Simulation summary

| Formula | Symmetry | Functional | Remark | Formation energy [eV/atom] |
|---|---|---|---|---|
| cubic V₃In₂N | P4₁32, no. 213 | DFT (PBE) | doubtful: it includes the strain energy of another functional's geometry | -0.1 |